DFT results

MACE-MPA-0 (machine-learned potential) run on Pd2NiPtGe2 in P-4m2 finished: elastic constant C44 = 28.14 GPa, Poisson's ratio (Hill average) = 0.404, longitudinal speed of sound in a polycrystal = 4.304 km/s, transverse speed of sound in a polycrystal = 1.727 km/s, elastic Debye temperature = 236.0 K
GFN1-xTB (tight binding) run on SnRh7 in Fm-3m finished: bulk modulus = 212 GPa
MS-PBEl run on InB6N4P3 in Imm2 finished: computed smallest direct gap = 0.330 eV
DFT (LDA) run on WNbTe4 in Cm finished: density of states within about 0.2 eV of the Fermi level = 0.546 states/eV per atom